Computed values

When AgAuH2F8 in C2/m is calculated with r2SCAN+SOC, the VB spin splitting is 0.00 meV, the spin-splitting coefficient α$_{VB}$ is 0.00 eV Å, the conduction-electron spin splitting is 0.00 meV and the spin-splitting parameter α of the conduction band is 0.00 eV Å. When monoclinic SbS$_{2}$ in P2$_{1}$, #4 is calculated with r2SCAN+SOC, the VB spin splitting is 2 meV and the conduction-electron spin splitting is 39 meV. When orthorhombic Pd$_{3}$Ta$_{2}$Se$_{8}$ in Pbam, #55 is calculated with r2SCAN+SOC, the VB spin splitting is 0.00 meV, the spin-splitting coefficient α$_{VB}$ is 0.00 eV Å, the conduction-electron spin splitting is 0.00 meV and the spin-splitting parameter α of the conduction band is 0.00 eV Å. We ran r2SCAN+SOC on triclinic ordered SI$_{0.5}$Cl$_{0.5}$ in P$\bar{1}$, #2 and found that its VB spin splitting is 0.00 meV, its spin-splitting coefficient α$_{VB}$ is 0.00 eV Å, its conduction-electron spin splitting is 0.00 meV and its spin-splitting parameter α of the conduction band is 0.00 eV Å. When Sr2Zn3O5 in Immm is calculated with r2SCAN+SOC, the VB spin splitting is 0.00 meV, the spin-splitting coefficient α$_{VB}$ is 0.00 eV Å, the conduction-electron spin splitting is 0.00 meV and the spin-splitting parameter α of the conduction band is 0.00 eV Å. When trigonal In$_{2}$Ba$_{3}$TeO$_{9}$ in P$\bar{3}$m1, #164 is calculated with r2SCAN+SOC, the VB spin splitting is 0.00 meV, the spin-splitting coefficient α$_{VB}$ is 0.00 eV Å, the conduction-electron spin splitting is 0.00 meV and the spin-splitting parameter α of the conduction band is 0.00 eV Å. We ran r2SCAN+SOC on monoclinic TlRb$_{3}$O$_{3}$ in P2$_{1}$/c, #14 and found that its VB spin splitting is 0.00 meV, its spin-splitting coefficient α$_{VB}$ is 0.00 eV Å, its conduction-electron spin splitting is 0.00 meV and its spin-splitting parameter α of the conduction band is 0.00 eV Å. We ran r2SCAN+SOC on tetragonal Sr$_{4}$AsSe$_{2}$Cl in I4/mmm, #139 and found that its VB spin splitting is 0.00 meV, its spin-splitting coefficient α$_{VB}$ is 0.00 eV Å, its conduction-electron spin splitting is 0.00 meV and its spin-splitting parameter α of the conduction band is 0.00 eV Å.